Simulation summary

According to r2SCAN meta-GGA, hexagonal TiTcSi (space group P-62m) has a volume of 14 Å³ per atom.
According to HSE06 hybrid DFT, monoclinic Hf2N2Te (space group C2/c) has an energy of formation of -1.6 eV per atom.